r2SCAN run on Mg8Zn2In in Immm finished: absorption of a small sphere in water (400 to 700 nm) = 6.6 μm²/μm³, absorption of a small sphere in water (700 to 1350 nm) = 2.5 μm²/μm³